Calculated properties

formula, symmetry, system, method, remark, result
Sr2Cu3O5, "Cmmm, no. 65", -, r²SCAN, -, V/N 13.1 Å^3/atom
defect chalcopyrite manganese selenogallate, -, "Al_Mn center, 1 in every 5 substituted", vdW-DF-cx, doubtful: it includes the strain energy of another functional's geometry, ΔE_sub -0.67 eV
FeCo5Ga2, "I4/mmm, no. 139", "Li_Ga center, 1 in every 8 substituted", GGA-PBEsol, -, electronic density of states near the Fermi level (within about 0.4 eV) 0.839 states/eV per atom; spin polarization around the Fermi energy -50.51 %; net spin magnetic moment per cell 36.74 Bohr magnetons; maximum site-projected spin moment 2.736 Bohr magnetons
WPd12(001) slab, "Im-3, no. 204", 11.0 Å thin film, r²SCAN, -, electronic density of states near the Fermi level (within about 0.2 eV) 0.949 states/eV per atom